First-principles data

We ran LDA on Sn3SiO8 (No. 143) (remark: doubtful: it includes the strain energy of another functional's geometry) and found that its formation energy referenced to the P6322 phases of SiO2 and SnO2 is 6.814 meV/atom.